DFT results

- reaction Rh(CH2CHCHCH2)(Cp)* + H* → Rh(CH2CHCHCH2)* + CpH* on Rh(100): rev-vdW-DF2 (remark: this method missed its lab check; an adsorbate's ring lies on the surface, and has nearly left its metal; the saddle is only one stage's, and another may be higher; DFT didn't follow the whole path) reaction barrier referenced to the separately adsorbed reactants 0.94 eV
- reaction MoCp(CO)2(NO)* + O* → Mo(cyclo[CCHCHCHCH])(CO)2(NO)* + OH* on Mo(110) precovered with 4.6 O per nm², 1.75 nm² cell: optB88-vdW//rev-vdW-DF2 (remark: the same calculation in rev-vdW-DF2 missed its lab check on clean surfaces' barriers; the barrier may be too high, as the path starts above the reactants' lowest state) reaction barrier referenced to the separately adsorbed reactants 2.95 eV
- reaction Ru(dmpd)2* + O* → Ru(CH3C(CH2)CHC(CH2)CH2)(dmpd)* + OH* on Ru(10-15) precovered with 5.9 O per nm², 1.69 nm² cell, dmpd: 2,4-dimethylpentadienyl: optB88-vdW//rev-vdW-DF2 (remark: the same calculation in rev-vdW-DF2 missed its lab check on clean surfaces' barriers; the layer rearranges into a higher form than its reference, and a lower one may exist; the search may have missed a lower arrangement of the layer) reaction barrier referenced to the separately adsorbed reactants 1.35 eV
- the reaction AlBr* + H* → Al* + HBr* on Al-terminated D023-ZrAl3(110): optB88-vdW//rev-vdW-DF2 (remark: the same calculation in rev-vdW-DF2 missed its lab check; the path's real top is probably higher; only an estimate, as no saddle converged) reaction barrier referenced to the separately adsorbed reactants 1.69 eV
- reaction Ir(MeCp)(chd)* + O* → Ir(cyclo[CH2CHCHCHCHCH])(MeCp)* + OH* on Ir(100), chd: 1,3-cyclohexadiene: rev-vdW-DF2 (remark: this method missed its lab check; an adsorbate's ring lies on the surface, and has nearly left its metal; DFT didn't follow the whole path) reaction barrier referenced to the separately adsorbed reactants 0.64 eV